hexagonal InN (P63mc) with S substituting for 6.25% of the N atoms (2.0×10²¹ cm⁻³) (periodic neutral impurities, r2SCAN lattice of the undoped host, spin-orbit coupling neglected) was studied in HSE06 on r2SCAN geometries (remark: not checked against measurements), where its Fermi level above the conduction band edge (undoped host with as many electrons in jellium) equals 2.175 eV. Within LAK on r2SCAN geometries, BAs (F-43m) with Ge on 3.12% of the B sites (1.1×10²¹ cm⁻³) (periodic array of neutral dopants, at the undoped r2SCAN lattice, no spin-orbit coupling) (remark: not checked against measurements) is found to have a Fermi level above the conduction band edge (undoped host with as many electrons in rigid bands) of 0.292 eV and a density of states at the Fermi level (undoped host with as many electrons in rigid bands) of 6.6e+21 per eV per cm³. BP (F-43m) with Ge replacing 1.56% of the B atoms (6.7×10²⁰ cm⁻³) (periodic neutral impurities, r2SCAN lattice of the undoped host, spin-orbit coupling neglected) was studied in LAK on r2SCAN geometries (remark: not checked against measurements), where its Fermi level above the conduction band edge (undoped host with as many electrons in rigid bands) equals 0.188 eV and its density of states at the Fermi level (undoped host with as many electrons in rigid bands) equals 5.4e+21 per eV per cm³. Within DFT (r2SCAN), β-Ga2O3 (C2/m) with Ce on 1.67% of the Ga sites (6.3×10²⁰ cm⁻³) (periodic array of neutral dopants, site beside 6 O, at the undoped r2SCAN lattice, no spin-orbit coupling) (remark: not checked against measurements; dopant states pin the Fermi level, so the carrier count is an estimate) is found to have a Fermi level above the conduction band edge of 0.393 eV. Within DFT (r2SCAN), Zn2SnO4 (P4122) containing 7.7×10²⁰ cm⁻³ substitutional Mo on Zn sites (3.12% site fraction) (ordered neutral dopants, site CN = 6 (O neighbors), undoped-host lattice (r2SCAN), w/o SOC) (remark: not checked against measurements) is found to have a Fermi level above the conduction band edge of 0.948 eV. HfS2 (P-3m1) with Cl on 1.04% of the S sites (3.1×10²⁰ cm⁻³) (bulk layered crystal, periodic array of neutral dopants, at the undoped r2SCAN+rVV10 lattice, no spin-orbit coupling) was studied in TASK on r2SCAN+rVV10 geometries (remark: not checked against measurements), where its Fermi level above the conduction band edge (undoped host with as many electrons in jellium) equals 0.074 eV. CdTe (F-43m) with Br replacing 1.56% of the Te atoms (2.3×10²⁰ cm⁻³) (regular array of uncharged dopant atoms, r2SCAN+rVV10-optimized cell of the undoped host, spin-orbit effects omitted) was studied in LAK on r2SCAN geometries (remark: not checked against measurements), where its Fermi level above the conduction band edge (undoped host with as many electrons in rigid bands) equals 0.747 eV and its density of states at the Fermi level (undoped host with as many electrons in rigid bands) equals 7.1e+20 per eV per cm³. GaSb (F-43m) with Ge replacing 3.12% of the Ga atoms (5.5×10²⁰ cm⁻³) (regular array of uncharged dopant atoms, r2SCAN+rVV10-optimized cell of the undoped host, spin-orbit effects omitted) was studied in TASK on r2SCAN geometries (remark: not checked against measurements; the sampled k-points may miss some valleys), where its Fermi level above the conduction band edge (undoped host with as many electrons in jellium) equals 0.540 eV. ZnTe (F-43m) at 6.25% I occupancy of the Te site (1.1×10²¹ I atoms per cm³) (regular array of uncharged dopant atoms, r2SCAN+rVV10-optimized cell of the undoped host, spin-orbit effects omitted) was studied in TASK on r2SCAN geometries (remark: not checked against measurements; the sampled k-points may miss some valleys), where its Fermi level above the conduction band edge equals 0.602 eV. GaSb (F-43m) with Ge on 1.56% of the Ga sites (2.7×10²⁰ cm⁻³) (periodic array of neutral dopants, at the undoped r2SCAN+rVV10 lattice, no spin-orbit coupling) was studied in TASK on r2SCAN geometries (remark: not checked against measurements; the sampled k-points may miss some valleys), where its Fermi level above the conduction band edge (undoped host with as many electrons in jellium) equals 0.427 eV. InGaZnO4 (R3m) with I on 1.56% of the O sites (7.7×10²⁰ cm⁻³) (crystal with Ga and Zn in separate layers, periodic array of neutral dopants, site beside 1 Ga and 3 Zn, at the undoped r2SCAN lattice, no spin-orbit coupling) was studied in DFT (r2SCAN) (remark: not checked against measurements), where its Fermi level above the conduction band edge equals 1.021 eV. InN (P63mc) with C on 2.78% of the In sites (8.9×10²⁰ cm⁻³) (periodic array of neutral dopants, at the undoped r2SCAN lattice, site symmetry m, no spin-orbit coupling) was studied in HSE06 on r2SCAN geometries (remark: not checked against measurements), where its Fermi level above the conduction band edge (undoped host with as many electrons in jellium) equals 1.596 eV. Within HSE06 on r2SCAN geometries, GaSb (F-43m) at 6.25% Te occupancy of the Sb site (1.1×10²¹ Te atoms per cm³) (regular array of uncharged dopant atoms, r2SCAN+rVV10-optimized cell of the undoped host, spin-orbit effects omitted) (remark: not checked against measurements; the sampled k-points may miss some valleys) is found to have a Fermi level above the conduction band edge (undoped host with as many electrons in jellium) of 0.612 eV. Within DFT (r2SCAN), ZnO (P63mc) with P on 1.39% of the Zn sites (5.9×10²⁰ cm⁻³) (periodic array of neutral dopants, at the undoped r2SCAN lattice, site symmetry 3m, no spin-orbit coupling) (remark: not checked against measurements) is found to have a Fermi level above the conduction band edge (undoped host with as many electrons in rigid bands) of 1.471 eV and a density of states at the Fermi level (undoped host with as many electrons in rigid bands) of 2.6e+21 per eV per cm³. Within TASK on r2SCAN geometries, rutile GeO2 (P42/mnm) with Cl on 1.04% of the O sites (7.5×10²⁰ cm⁻³) (periodic array of neutral dopants, at the undoped r2SCAN lattice, no spin-orbit coupling) (remark: not checked against measurements) is found to have a Fermi level above the conduction band edge (undoped host with as many electrons in rigid bands) of 0.834 eV and a density of states at the Fermi level (undoped host with as many electrons in rigid bands) of 1.6e+21 per eV per cm³. Within DFT (r2SCAN), Zn2SnO4 (P4122) containing 7.7×10²⁰ cm⁻³ substitutional In on Zn sites (3.12% site fraction) (periodically repeated neutral dopants, site with 6 O neighbors and point symmetry 2, r2SCAN lattice constants of the pristine host, no SOC) (remark: not checked against measurements; another form is close in energy, and other methods may prefer it) is found to have a Fermi level above the conduction band edge (undoped host with as many electrons in jellium) of 0.969 eV. Zn2SnO4 (P4122) containing 7.7×10²⁰ cm⁻³ substitutional Ta on Sn sites (6.25% site fraction) (periodic neutral impurities, r2SCAN lattice of the undoped host, spin-orbit coupling neglected) was studied in TASK on r2SCAN geometries (remark: not checked against measurements), where its Fermi level above the conduction band edge equals 0.863 eV. c-BN:Ge (F-43m) with Ge_B on 3.12% of B sites, 2.7×10²¹ cm⁻³ (periodic neutral impurities, r2SCAN lattice of the undoped host, spin-orbit coupling neglected) was studied in HSE06 on r2SCAN geometries (remark: not checked against measurements), where its Fermi level above the conduction band edge (undoped host with as many electrons in jellium) equals 0.790 eV. Within HSE06 on r2SCAN geometries, BAs (F-43m) with Si on 1.56% of the B sites (5.7×10²⁰ cm⁻³) (periodic array of neutral dopants, at the undoped r2SCAN lattice, no spin-orbit coupling) (remark: not checked against measurements) is found to have a Fermi level above the conduction band edge of 0.198 eV. Within DFT (r2SCAN), crystalline InGaZnO4 (R3m) containing 4.9×10²⁰ cm⁻³ of substitutional Nb on 4% of the Ga positions (gallium and zinc occupying different crystal layers, neutral dopant superlattice, r2SCAN cell parameters of the undoped host, site symmetry m (Cs), SOC excluded) (remark: not checked against measurements; the Fermi level is uncertain) is found to have a Fermi level above the conduction band edge of 1.111 eV. c-SrTiO3:Sb (Pm-3m) with Sb_Ti on 6.25% of Ti sites, 1.0×10²¹ cm⁻³ (periodic neutral impurities, r2SCAN lattice of the undoped host, spin-orbit coupling neglected) was studied in DFT (r2SCAN) (remark: not checked against measurements; forms that distort the whole host were lower), where its Fermi level above the conduction band edge equals 0.152 eV. Within LAK on r2SCAN geometries, InN (space group P6_3mc) doped with 8.9×10²⁰ cm⁻³ of Sn replacing 2.78% of the In atoms (periodic neutral impurities, r2SCAN lattice of the undoped host, spin-orbit coupling neglected) (remark: not checked against measurements) is found to have a Fermi level above the conduction band edge (undoped host with as many electrons in jellium) of 1.523 eV. R3m-phase InGaZnO4 doped on the In site at Re/(Re + In) = 11.1 at.% (1.4×10²¹ Re atoms/cm³) (layered Ga/Zn ordering, periodically repeated neutral impurities, r2SCAN lattice of the pure host crystal, spin-orbit coupling not included) was studied in TASK on r2SCAN geometries (remark: not checked against measurements), where its Fermi level above the conduction band edge (undoped host with as many electrons in rigid bands) equals 1.249 eV and its density of states at the Fermi level (undoped host with as many electrons in rigid bands) equals 2.1e+21 per eV per cm³. Within DFT (r2SCAN), GaSb (F-43m) at 6.25% Ge occupancy of the Ga site (1.1×10²¹ Ge atoms per cm³) (regular array of uncharged dopant atoms, r2SCAN+rVV10-optimized cell of the undoped host, spin-orbit effects omitted) (remark: not checked against measurements; the sampled k-points may miss some valleys) is found to have a Fermi level above the conduction band edge (undoped host with as many electrons in jellium) of 0.645 eV.